Within HSE, YTaN2 (P6_3/mmc) (remark: without LO-TO splitting) is found to have a highest optical phonon frequency at Γ of 693 1/cm.
Within vdW-DF2, Cu2AuSbSe4 (I-42m) is found to have a density of states within about 0.4 eV of the Fermi energy of 0.603 states/eV per atom.
In2Al5P3As4 (R3m) was studied in r²SCAN, where its V/N equals 23 Å³/atom.
Within GGA-PBEsol, Li2TlGaS4 (I-4) (on the lattice of Li2TlGaSe4) is found to have an ε(0) of 11.